DFT results

## alpha-Hf2O(PO4)2 (C2/m), (10-1) surface, HfO3-terminated, with O beneath
r²SCAN results
specific surface energy: 0.6 J m⁻²